Computed values

MACE-MPA-0+D3(BJ) (machine-learned potential) run on Cs2Pt3S2Se2 (space group Fmm2) (remark: without LO-TO splitting) finished: top zone-centre optical mode = 310 cm⁻¹
PET-MAD-S 1.6 (machine-learned potential) run on orthorhombic Ta2NbC3 (space group Immm, no. 71) (remark: without LO-TO splitting) finished: top zone-centre optical mode = 590 cm⁻¹
PBE+D3(BJ) run on rhombohedral Sb2STe2 (space group R3m, no. 160) (remark: without LO-TO splitting) finished: top zone-centre optical mode = 210 cm⁻¹
SevenNet-0+D3(BJ) (machine-learned potential) run on YScN2 (space group P4/mmm) (remark: without LO-TO splitting) finished: top zone-centre optical mode = 507 cm⁻¹